{"formula": "Hf1 In1 Zn1", "sg": "I4mm, No. 107", "xc": "GGA-PBEsol", "average volume per atom [A^3/atom]": 19}